Computed values

amorphous Al₂O₃ with a surface OH density of 7.2 nm⁻², surface Al atom (bonded to 5 O, and to F of the adsorbate; 3.3 Å below the adsorbate-free surface's top heavy atom) beside reacted ClF3 (split into ClFO (with O from the slab, with no bond to the surface) and 2 × F (on Al)), at a coverage of 0.90/nm²; HSE06 ΔSCF on r2SCAN+rVV10 geometries (remark: its lab check passed, but had no case like this; one small patch, and a learned potential made the glass; the surface is metastable, as it has a lower form; other products may be lower); ΔBE(Al 2p3/2) vs. the substrate peak: -0.04 eV
wurtzite AlN with Sc on 27.1% of the cation sites, (0001) film at 0% biaxial strain, one quasi-random Al35Sc13N48 cell; DFT (PBEsol) (remark: not checked against measurements); ε11^S (static, ⊥ c): 9.68; clamped static relative permittivity along the c axis: 12.91